Computed values

Q: What does DFT-r2SCAN give for Cu4Mn3Si (C2)?
A: The V/N is 12.6 Å^3/atom.

Q: What does SCAN give for ScHgAl (F-43m)?
A: The magnetic moment is 0.00 μB/atom.

Task: estimate the DFT-r2SCAN result for B6P (boron subphosphide) (Pmna).
Answer: formation energy from the elements -0.12 eV atom⁻¹
In the lab, B6P (R-3m) shows a formation enthalpy of -129.7 kJ/mol (298 K, from white phosphorus; uncertainty up to 25 kcal/mol; assumed Debye temperature used, vapour equilibrium).

Task: estimate the r2SCAN+rVV10 result for YGaB2O6 (C2).
Answer: V/N 10.7 Å^3/atom

Q: What does r2SCAN+U give for Mo2FeO4 (I41/amd)?
A: The density is 6.07 g/cm^3 and the energy above the lowest-energy combination of other phases is -12 meV per atom.

Q: What does r2SCAN+rVV10 give for WBi2O7 (C2)?
A: The V/N is 13.8 Å^3/atom.

Task: estimate the DFT-r2SCAN result for Ti5Os7Sb3 (R3m).
Answer: magnetic moment 0.00 μB/atom

Q: What does r2SCAN+rVV10 give for Th4AuAs3 (Pm-3m)?
A: The G-modulus is 51 GPa and the Young's modulus E is 132 GPa.

Q: What does DFT-r2SCAN give for NiBaTe3 (Pm-3m)?
A: The formation energy from the elements is -0.72 eV atom⁻¹.

Q: What does r2SCAN+rVV10 give for the RuMnTc3V3(10-17) surface (R3m)?
A: The surface formation energy is 3.41 J/m2.

Task: estimate the DFT-r2SCAN result for ScNi3F15 (R32).
Answer: magnetic moment 0.00 μB/atom

Task: estimate the r2SCAN+U result for Mn3BeO4 (P-43m).
Answer: V/N 11.2 Å^3/atom

Task: estimate the DFT-HSE06 result for Bi2Pt2O7 (Fd-3m).
Answer: calculated direct gap Eg^dir 2.24 eV

Task: estimate the r2SCAN+rVV10 result for VNbSrO6 (P21/c).
Answer: magnetic moment 0.00 μB/atom

Task: estimate the PBEsol+DMFT at 600 K with a fixed double counting result for Zr4Fe4Ge7 (I4/mmm) (double counting: fixed, kelvin: 600).
Answer: magnetic-ion PDOS normalized to the total DOS at the poorer DMFT gap edge (0 when the gap is absent or determined by a wide band) 0.00 %

Q: What does r2SCAN+DMFT at 600 K with a fixed double counting give for V3Ti4LiN8 (R-3m) (double counting: fixed, bands: r2scan, kelvin: 600)?
A: The magnetic-ion PDOS normalized to the total DOS at the poorer DMFT gap edge (0 when the gap is absent or determined by a wide band) is 0.00 %.